{"compound": "PtAgO₂", "space_group": "Pmmm", "method": "r2SCAN", "E_f [eV/atom]": -0.38}
{"compound": "La₂Te₃O₁₂", "space_group": "P-3m1", "method": "r2SCAN", "E_f [eV/atom]": -1.90}
{"compound": "GaIn₂As₃", "space_group": "P3m1", "method": "r²SCAN+rVV10", "E_f [eV/atom]": -0.36}
{"compound": "Cu₈Pt", "space_group": "I4/mmm", "method": "r2SCAN", "E_f [eV/atom]": -0.07}
{"compound": "ScTi5N3", "space_group": "C2/m", "method": "r2SCAN", "E_f [eV/atom]": -1.42}
{"compound": "RuNiY₂", "space_group": "Fm-3m", "method": "r2SCAN", "E_f [eV/atom]": -0.34}
{"compound": "V₁₄CsS₄", "space_group": "P4/mmm", "method": "r2SCAN", "E_f [eV/atom]": -0.53}
{"compound": "Zn", "space_group": "P6₃/mmc", "method": "r2SCAN", "E_f [eV/atom]": 0.01}
{"compound": "Cs₃KLi₂P₂O₈", "space_group": "P-4", "method": "r2SCAN", "E_f [eV/atom]": -2.42}
{"compound": "AuFe", "space_group": "P4/nmm", "method": "r2SCAN", "E_f [eV/atom]": 0.05}
{"compound": "ScBiS₃", "space_group": "Fddd", "method": "r²SCAN+rVV10", "E_f [eV/atom]": -1.30}
{"compound": "In₂Sr₃O₆", "space_group": "R-3c", "method": "r2SCAN", "E_f [eV/atom]": -2.48}
{"compound": "PdKRbTeO₅", "space_group": "C2/m", "method": "r2SCAN", "E_f [eV/atom]": -1.33}
{"compound": "Hf₃NaN₄", "space_group": "R-3m", "method": "r2SCAN", "E_f [eV/atom]": -1.70}
{"compound": "AlMg₂Sr₂LiN₄", "space_group": "P1", "method": "r2SCAN", "E_f [eV/atom]": -0.97}
{"compound": "Fe₆Na₅O₁₂", "space_group": "P-1", "method": "r²SCAN+U+rVV10", "E_f [eV/atom]": -1.72}
{"compound": "Pb2MgCdTe2O12", "space_group": "P-3", "method": "r²SCAN+rVV10", "E_f [eV/atom]": -1.34}
{"compound": "SnAl₂S₄", "space_group": "I4", "method": "r²SCAN+rVV10", "E_f [eV/atom]": -1.01}
{"compound": "PtLaP", "space_group": "P-6m2", "method": "r2SCAN", "E_f [eV/atom]": -1.55}
{"compound": "N₃H₁₂RbSn₄Cl₈F₄", "space_group": "P1", "method": "HSEsol", "E_f [eV/atom]": -1.16}
{"compound": "AlAuBe₂Hg₂Te₆", "space_group": "C2", "method": "r²SCAN+rVV10", "E_f [eV/atom]": -0.29}
{"compound": "Ga₅ZnIr₈As", "space_group": "P4mm", "method": "r2SCAN", "E_f [eV/atom]": -0.33}
{"compound": "Rh", "space_group": "P-62m", "method": "r2SCAN", "E_f [eV/atom]": 0.23}
{"compound": "Pt₃Cd₂S₈", "space_group": "R-3m", "method": "r2SCAN", "E_f [eV/atom]": -0.39}
{"compound": "ZnIn3Te5", "space_group": "P3m1", "method": "rev-vdW-DF2", "E_f [eV/atom]": -0.25}
{"compound": "NiPt6Al", "space_group": "Fm-3m", "method": "r2SCAN", "E_f [eV/atom]": -0.39}
{"compound": "V₅O₆", "space_group": "P3₁12", "method": "r2SCAN", "E_f [eV/atom]": -2.46}
{"compound": "Ti₂NiO₅", "space_group": "Cmcm", "method": "r²SCAN+U", "E_f [eV/atom]": -2.75}
{"compound": "CsBa₇Ir₁₂O₃₈", "space_group": "R3", "method": "r2SCAN", "E_f [eV/atom]": -1.49}
{"compound": "TiZr₂Cr₂O₁₂", "space_group": "P-1", "method": "r2SCAN", "E_f [eV/atom]": -2.65}
{"compound": "Al₃CaBO₇", "space_group": "C2", "method": "HSE06", "E_f [eV/atom]": -3.00}
{"compound": "TaAgF₆", "space_group": "P4₂/mcm", "method": "r2SCAN", "E_f [eV/atom]": -2.98}